First-principles data

According to r²SCAN on HSE06 geometries, substitutional calcium on the gallium site paired with a lithium interstitial defect in β-gallium sesquioxide [#12] (charge +1, spin 1/2, on the Ga site with 6 O at a mean 2.00 Å, about C1 symmetry, nucleus: Ca with 6 O at 2.14 to 2.31 Å, part of the defect, 2.31 Å from the atom with the most spin) (remark: the isotropic part lacks core polarization) has a ⁴³Ca Fermi contact coupling of 2.66 MHz and an anisotropic ⁴³Ca hyperfine constant b (A∥ = a + 2b) of -0.37 MHz.
At the PBEsol on HSE06 geometries level, substitutional calcium on the gallium site paired with substitutional cadmium on the gallium site in gallium mononitride (charge -1, spin 1/2, about Cs symmetry, nucleus: Ca with 4 N at 2.21 to 2.25 Å, part of the defect, 2.24 Å from the atom with the most spin) (remark: the isotropic part lacks core polarization) shows a ⁴³Ca Fermi contact coupling of 0.32 MHz and an anisotropic ⁴³Ca hyperfine constant b (A∥ = a + 2b) of -4.58 MHz.
At the r²SCAN on HSE06 geometries level, substitutional calcium on the aluminum site paired with substitutional zinc on the aluminum site in aluminium nitride (charge +1, spin 3/2, about Cs symmetry, nucleus: Ca with 5 N at 2.19 to 2.74 Å, part of the defect, 2.22 Å from the atom with the most spin) (remark: a state with opposed spins is lower; the ground state is unsure; the isotropic part lacks core polarization) shows a ⁴³Ca Fermi contact coupling of -11.5 MHz and an anisotropic ⁴³Ca hyperfine constant b (A∥ = a + 2b) of 2.49 MHz.